First-principles data

NH$_{2}$ + H on Si(100)-(2×1), one each per dimer, NH$_{2}$ same-side along the row, recoil ejection of Si from the surface, kick along the outward normal to the Si atom, which has 4 Si-Si bonds to the surface and lies 3.49 Å below the highest atom, 1.18 nm² cell at 0 K by r2SCAN molecular dynamics (remark: this method missed its lab check on differences between elements' cohesive energies; it passes close to another atom; from the kinematics of one elastic head-on hit from behind, so not a sputtering threshold) -> He ion energy at which the maximum energy transfer equals the threshold recoil energy 29.3 eV, Ne ion energy at which the maximum energy transfer equals the threshold recoil energy 13.2 eV, Ar ion energy at which the maximum energy transfer equals the threshold recoil energy 13.2 eV, Kr ion energy at which the maximum energy transfer equals the threshold recoil energy 17.0 eV, Xe ion energy at which the maximum energy transfer equals the threshold recoil energy 22.1 eV, incident e⁻ energy at the onset of ejection by direct momentum transfer 144 keV
bare GaAs(110) slab, recoil ejection of Ga from the surface, kick along the outward normal to the Ga atom, which has 3 Ga-As bonds to the surface and lies 0.66 Å below the highest atom, 1.35 nm² cell at 0 K by r2SCAN molecular dynamics (remark: not checked against measurements; from the kinematics of one elastic head-on hit from behind, so not a sputtering threshold) -> He ion energy at which the maximum energy transfer equals the threshold recoil energy 30.5 eV, Ne ion energy at which the maximum energy transfer equals the threshold recoil energy 9.00 eV, Ar ion energy at which the maximum energy transfer equals the threshold recoil energy 6.77 eV, Kr ion energy at which the maximum energy transfer equals the threshold recoil energy 6.32 eV, Xe ion energy at which the maximum energy transfer equals the threshold recoil energy 6.92 eV, incident e⁻ energy at the onset of ejection by direct momentum transfer 171 keV